Calculated properties

vacant N site near the junction of Si2N2O with the (001) surface of Si, d = 1.4 Å from interface 1 into a-Si2N2O, local coordination 3 × Si by HSE06 hybrid DFT (remark: one site in one model; shallow levels aren't counted) → Fermi-level-independent charge state within the band gap of Si 1 e
O vacancy with 2 N in place of 2 O beside it near the interface of HfO2 on Si(001), 0.3 Å into the amorphous HfO2 from interface 1, the upper (001) face of silicon against HfO2 by HISS (remark: one site in one model; shallow levels aren't counted; the defect moves or rebonds away from this site; includes a wider rearrangement of the stack) → Fermi-level-independent charge state within the band gap of Si 0.00 e
regular Si atom (as a self-trapping site) near the interface of HfO2/SiO2 on Si(110), 0.9 Å into the amorphous SiO2 from interface 2, the first interface of SiO2 with HfO2, at a site bonded to 4 O by r2SCAN meta-GGA (remark: one site in one model; shallow levels aren't counted) → Fermi-level-independent charge state within the band gap of Si 0.00 e
an O vacancy near the interface of Al2O3/SiO2 on Si(001), 2.6 Å into the amorphous SiO2 from interface 4, the lower (001) face of Si against SiO2, at a site bonded to 2 Si by r2SCAN meta-GGA (remark: one site in one model; shallow levels aren't counted) → Fermi-level-independent charge state within the band gap of Si 0.00 e